1. hexagonal magnesium cyanamide (P6₃/mmc), +6.75% [11̄00]/[0001] shear strain: QSGW computed electronic band gap 7.13 eV